DFT results

When a pair made of S at the O position and Ca at the Hf position in monoclinic hafnium oxide in No. 14 is calculated with HSE06 (remark: the host may rearrange around Ca_Hf–S_O(+6); Ca_Hf–S_O(+6) may not be converged; Ca_Hf–S_O(+4) may not be converged), the charge-state transition level (4+/6+) referenced to the VBM is 0.39 eV and the charge-state transition level (4+/6+) under the CBM is 5.30 eV.
When N at the Te position in cubic CaTe2 in No. 205 is calculated with HSE06, the charge-state transition level (0/+) referenced to the VBM is 0.45 eV, the charge-state transition level (0/+) under the CBM is 2.14 eV, the charge-state transition level (-/0) referenced to the VBM is 0.86 eV and the charge-state transition level (-/0) under the CBM is 1.73 eV.